Calculated properties

When interstitial H in amorphous Ga-Sn-O with an Ga/Sn atomic ratio of 1/1 (charge -1, as a hydroxyl whose O is bonded to Sn at 2.01 Å, Sn at 2.13 Å, with the next O 1.8 Å from H) is calculated with r²SCAN (remark: a learned potential made the glass; this method's wavenumbers just missed their lab check), the harmonic O-H stretch wavenumber is 3490 cm-1, the O-H bond length is 0.978 Å and the Bader charge of H is 0.61 e.

When one scandium atom replacing a host atom in the outermost atomic plane of the stepped (10-15) face of ruthenium is calculated with RPBE on rescaled rev-vdW-DF2 geometries (remark: the same calculation in rev-vdW-DF2 missed its lab check on pure metals), the substitution energy (Sc taken from solid Sc, Ru returned to solid Ru) is -1.87 eV and the segregation energy (from the like site 3.9 Å deep, negative if this site is favored) is -1.43 eV.

We ran r²SCAN molecular dynamics on one impact of a neutral 25 eV Br atom on HfO2(-111) (monoclinic, clean surface) (incident along the normal, aimed at a point 0.1 Å from the highest Hf atom, on a line that passes 1.69 Å from O at the top and 0.10 Å from Hf 0.9 Å below the top, slab at 0 K, depths below the host's highest atom, negative above it) (remark: one trajectory, not a mean) and found that its distance from the projectile to its nearest atom (at 53.3 fs) is 2.18 Å, its distance from the projectile to its nearest atom (at 72.8 fs) is 2.54 Å, its distance from the projectile to its nearest atom (at 92.2 fs) is 3.03 Å, its distance from the projectile to its nearest atom (at 113.1 fs) is 3.29 Å and its distance from the projectile to its nearest atom (at 134.4 fs) is 3.72 Å.

When a Ga atom (neighbours O at 1.83, 1.84 and 1.89 Å; H at 1.63 Å; nearest metal In at 2.94 Å; 1.63 Å from the defect) at an O vacancy holding one H (charge 0; as H on metal; the missing O was bonded to 2 In and 1 Ga; nearest metals Ga at 2.0 Å, In at 2.1 Å, In at 2.2 Å, In at 3.2 Å and Zn at 3.3 Å) in amorphous mixed oxide of indium, gallium and zinc in the atomic proportions 1:2:1 is calculated with LAK on r²SCAN geometries (remark: a learned potential made the glass; it may ionize in a larger cell; this form is never the stable one in HSE06), the net s spin on the atom (in its PAW sphere) is 0.022 electrons, the net p spin on the atom (in its PAW sphere) is 0.031 electrons and the net d spin on the atom (in its PAW sphere) is 0.004 electrons.

When the reaction CHCHCO* → C2H2* + CO* on Ir(100) is calculated with r²SCAN+rVV10//rev-vdW-DF2 (remark: the same calculation in rev-vdW-DF2 missed its lab check), the activation barrier from the adsorbed reactant is 0.04 eV.

We ran binary-encounter-Bethe (BEB) theory on G0W0 levels//ωB97X-D3(BJ) on gaseous Si(CH2Ph)(OMe)3 (name: (benzyl)trimethoxysilane) (remark: not checked against measurements) and found that its electron-impact ionization rate coefficient (Maxwellian electrons, kT = 2 eV) is 8.8e-16 m³/s, its electron-impact ionization rate coefficient (Maxwellian electrons, kT = 3 eV) is 6.8e-15 m³/s, its electron-impact ionization rate coefficient (Maxwellian electrons, kT = 5 eV) is 4.3e-14 m³/s and its electron-impact ionization rate coefficient (Maxwellian electrons, kT = 10 eV) is 2.3e-13 m³/s.

When a Si dangling bond (backed by two Si and one Ge, a model of the Pb1 centre) with N in place of the Si near the interface of SiO2/Si0.75Ge0.25(001) interface with the Si0.75Ge0.25 strained to Si (1.0 Å into the Si0.75Ge0.25 from interface 1) is calculated with r²SCAN (remark: one site in one model; shallow levels aren't counted), the stable charge across the gap of Si0.75Ge0.25 is 0.00 e.

We ran r²SCAN ΔSCF on r²SCAN+rVV10 geometries on a surface Al atom (bonded to 3 N and F; 1.8 Å below the adsorbate-free surface's top heavy atom; one of 2 alike) beside intact adsorbed NH3 on partially F-terminated AlN(0001) (three F to every four top Al atoms) (coverage 1.00 per nm²) (remark: its lab check passed, but had no case like this; the slab has an unscreened polarization field; the slab's own field lowers the top's lines by roughly 0.55 eV against the substrate's; a bond of the surface opens) and found that its core-level Al 2p3/2 binding-energy shift (relative to the substrate's own line) is 0.90 eV and its initial-state part of the Al 2p3/2 shift (relative to the substrate's own line) is 0.60 eV.

We ran r²SCAN+rVV10 on the band of the bend of OH bonded to Si (the lower in wavenumber of 2 such; one mode per cell) at the reacting site after the step O-HfCl3* + tBuOH → O-HfCl2(OtBu)* + HCl (earlier: HfCl4 binds at O-H and loses Cl as HCl) on (101)-oriented alpha-cristobalite SiO2 with 4.9 Q3 Si-OH surface sites per nm² (1.6 nm² cell) (remark: the product may have lower forms) and found that its share of the named motion in the band is 71 %.

When amorphous indium gallium zinc oxide (In:Ga:Zn = 3:1:1 in atomic ratio) with interstitial oxygen is calculated with HSE06 (relaxed in HSE06) (remark: a learned potential made the glass; not checked against measurements, and a related check on crystals missed), the standard deviation over sites of the transition level (0/-2) is 0.21 eV, the standard deviation over sites of the transition level (0/-1) is 0.31 eV, the standard deviation over sites of the transition level above valence band (0/-2) is 0.17 eV and the standard deviation over sites of the transition level above valence band (0/-1) is 0.31 eV.

When an O atom (bonded to 3 Ga; 3.84 Å from the defect) at an O vacancy (charge 0; the missing O was bonded to 3 Ga; nearest metals Ga at 1.5 Å, Ga at 1.6 Å, Ga at 2.1 Å, Ga at 3.2 Å and Ga at 3.4 Å) in amorphous Ga2O3 is calculated with r²SCAN (remark: such values missed their lab check; a learned potential made the glass), the quadrupole coupling C_Q of ¹⁷O is 6.78 MHz and the field-gradient asymmetry η is 0.34.

When a random atom in amorphous mixed oxide of indium, gallium and zinc in the atomic proportions 4:1:1 (defect-free) is calculated with HSE06 ΔSCF on r²SCAN geometries (remark: not checked against measurements; a learned potential made the glass), the core-level O 1s binding-energy shift (relative to its element's mean in the defect-free film, mean over the 3 sites where it's bonded to 2 In and 2 Zn) is 0.07 eV, the core-level O 1s binding-energy shift (relative to its element's mean in the defect-free film, mean over the 6 sites where it's bonded to 3 In) is -0.39 eV, the core-level O 1s binding-energy shift (relative to its element's mean in the defect-free film, mean over the 4 sites where it's bonded to 3 In and 1 Ga) is 0.39 eV, the core-level O 1s binding-energy shift (relative to its element's mean in the defect-free film, mean over the 12 sites where it's bonded to 3 In and 1 Zn) is -0.12 eV, the core-level O 1s binding-energy shift (relative to its element's mean in the defect-free film, mean over the 8 sites where it's bonded to 4 In) is -0.09 eV and the core-level O 1s binding-energy shift (relative to its element's mean in the defect-free film, mean over the 3 sites where it's bonded to 1 In, 1 Ga and 1 Zn) is 0.39 eV.

We ran r²SCAN+rVV10 on the band of the C-C stretch of CH2 bonded to C and Ru (mixed with the C-C stretch of CH3 bonded to C; one mode per cell) at the reacting site after the step Ru(dmbd)(CO)3 → Ru(dmbd)(CO)2* + CO* (dmbd = 2,3-dimethylbutadiene) on clean Mo(110) (1.1 nm² cell) (remark: the product may have lower forms) and found that its mean length of the stretching bonds is 1.429 Å, its Cartesian force constant between the bond's two atoms (along the bond) is 28.1 eV/Å² and its share of the named motion in the band is 51 %.

We ran r²SCAN+rVV10 on the band of the Ge-H stretch of GeH bonded to three Si (one mode per cell) at the reacting site before the step Cl* + H* → HCl(g) (at two top atoms that face each other across a trough (Ge-Cl and Ge-H)) on Si(110) slab with H atoms on the remaining surface sites (1.3 nm² cell) (remark: not checked against measurements) and found that its infrared intensity (per cell, field normal to the surface) is 8.9 km/mol.

When one Pd_Si substitutional defect at 5.4 Å depth under the C49-TiSi2(021) surface with Si termination (axes a < c < b) is calculated with RPBE on rescaled rev-vdW-DF2 geometries (remark: the same calculation in rev-vdW-DF2 missed its lab check on pure metals; the real surface would probably be partly covered by its own adatoms), the substitution energy (Pd taken from solid Pd, Si returned to solid Si) is 0.52 eV.

When Cd migration by the vacancy mechanism in Ni2Si (space group Pnma) (on Ni's site, paired with a vacancy of Ni, axes b < a < c) is calculated with RPBE on r²SCAN geometries (remark: the same calculation in r2SCAN missed its lab check), the activation energy of diffusion at a fixed vacancy concentration is 0.92 eV.